Simulation summary

compound	symmetry	theory	result
CsAmNb2O7	Pmc21	r²SCAN	conduction-band density-of-states effective mass 6.8 m0; NC (300 K) 4.5e+20 cm⁻³; gap to the next-higher conduction band in the same spin channel 0.00 eV; separation between Ec↑ and Ec↓ 0.51 eV; effective mass (holes) 7.2 m0; hole DOS effective mass 4.7 m0
C22H24CoN4O8	P-1	r2SCAN+rVV10	conduction-band density-of-states effective mass 7.4 m0; NC (300 K) 5.1e+20 cm⁻³; gap to the next-higher conduction band in the same spin channel 0.73 eV; separation between Ec↑ and Ec↓ 0.78 eV; hole DOS effective mass 14 m0; VB effective density of states at 300 K 1.3e+21 cm⁻³
C₁₄H₉BrN₄O	No. 12	r2SCAN+rVV10	conduction-band density-of-states effective mass 4.4 m0; NC (300 K) 2.3e+20 cm⁻³; energy separation to the next conduction band 0.14 eV; effective mass (holes) 4.0 m0; hole DOS effective mass 6.8 m0; VB effective density of states at 300 K 4.5e+20 cm⁻³
Ti₂KCl₇	No. 11	r2SCAN+U+rVV10	conduction-band density-of-states effective mass 11 m0; NC (300 K) 9.5e+20 cm⁻³; gap to the next-higher conduction band in the same spin channel 0.15 eV; hole DOS effective mass 27 m0; VB effective density of states at 300 K 3.6e+21 cm⁻³; spacing between the uppermost valence band and the next one of like spin 0.00 eV
Bi₂TeS₂	No. 160	r2SCAN+rVV10	conduction-band density-of-states effective mass 0.32 m0; NC (300 K) 4.5e+18 cm⁻³; energy separation to the next conduction band 0.88 eV; effective mass (holes) 0.72 m0; hole DOS effective mass 1.2 m0; VB effective density of states at 300 K 3.4e+19 cm⁻³
GdNbO₄ (gadolinium orthoniobate)	No. 13	r²SCAN	conduction-band density-of-states effective mass 3.6 m0; NC (300 K) 1.7e+20 cm⁻³; gap to the next-higher conduction band in the same spin channel 0.11 eV; effective mass (holes) 2.2 m0; hole DOS effective mass 2.2 m0; VB effective density of states at 300 K 8.1e+19 cm⁻³
RhLaS₃	No. 62	r²SCAN	conduction-band density-of-states effective mass 2.5 m0; NC (300 K) 9.7e+19 cm⁻³; energy separation to the next conduction band 0.00 eV; effective mass (holes) 1.3 m0; hole DOS effective mass 2.9 m0; VB effective density of states at 300 K 1.2e+20 cm⁻³
Al₂InSb₃	No. 9	r2SCAN+rVV10	conduction-band density-of-states effective mass 0.74 m0; NC (300 K) 1.6e+19 cm⁻³; energy separation to the next conduction band 0.01 eV; effective mass (holes) 0.39 m0; hole DOS effective mass 1.2 m0; VB effective density of states at 300 K 3.1e+19 cm⁻³
MnCs₂P₂Se₆	No. 14	r2SCAN+rVV10	conduction-band density-of-states effective mass 3.5 m0; NC (300 K) 1.6e+20 cm⁻³; gap to the next-higher conduction band in the same spin channel 0.00 eV; effective mass (holes) 6.6 m0; hole DOS effective mass 7.6 m0; VB effective density of states at 300 K 5.3e+20 cm⁻³
Pt₂Cm₂O₇	No. 227	r²SCAN	conduction-band density-of-states effective mass 1.8 m0; NC (300 K) 6.2e+19 cm⁻³; gap to the next-higher conduction band in the same spin channel 0.00 eV; effective mass (holes) 1.3 m0; hole DOS effective mass 1.3 m0; VB effective density of states at 300 K 3.6e+19 cm⁻³
Zn2TeO5	C2/c	r²SCAN	conduction-band density-of-states effective mass 0.28 m0; NC (300 K) 3.7e+18 cm⁻³; energy separation to the next conduction band 2.62 eV; effective mass (holes) 3.4 m0; hole DOS effective mass 8.2 m0; VB effective density of states at 300 K 5.9e+20 cm⁻³
GaGe₄V₂₀S₄₀	No. 82	r²SCAN	conduction-band density-of-states effective mass 1.1 m0; NC (300 K) 3.1e+19 cm⁻³; gap to the next-higher conduction band in the same spin channel 0.06 eV; separation between Ec↑ and Ec↓ 0.06 eV; effective mass (holes) 18 m0; hole DOS effective mass 7.7 m0
Al₂GaScO₆	No. 15	r²SCAN	conduction-band density-of-states effective mass 0.47 m0; NC (300 K) 8.2e+18 cm⁻³; energy separation to the next conduction band 0.52 eV; effective mass (holes) 2.6 m0; hole DOS effective mass 3.9 m0; VB effective density of states at 300 K 1.9e+20 cm⁻³
ordered InAs₀.₈₇₅P₀.₁₂₅	No. 216	r2SCAN+rVV10	conduction-band density-of-states effective mass 0.021 m0; NC (300 K) 7.4e+16 cm⁻³; energy separation to the next conduction band 0.97 eV; effective mass (holes) 0.43 m0; hole DOS effective mass 1.3 m0; VB effective density of states at 300 K 3.9e+19 cm⁻³
Rb3(B12H12)Cl	R-3m	r²SCAN	conduction-band density-of-states effective mass 0.45 m0; NC (300 K) 7.6e+18 cm⁻³; energy separation to the next conduction band 0.64 eV; effective mass (holes) 4.7 m0; hole DOS effective mass 10 m0; VB effective density of states at 300 K 8e+20 cm⁻³
Cs2TiNb6O18	P-3m1	r²SCAN	conduction-band density-of-states effective mass 3.0 m0; NC (300 K) 1.3e+20 cm⁻³; energy separation to the next conduction band 0.03 eV; effective mass (holes) 5.7 m0; hole DOS effective mass 9.1 m0; VB effective density of states at 300 K 6.9e+20 cm⁻³